{"formula": "Li24CoNb7O28", "sg": "P1", "xc": "DFT (r2SCAN)", "density [g/cm³]": 3.74, "energy above competing phases [meV/atom]": 102, "cohesive energy [eV/atom]": 5.18}
{"formula": "LaCo₃Ga₂", "sg": "P6/mmm", "xc": "DFT (r2SCAN)", "net moment [μB/atom]": 0.00}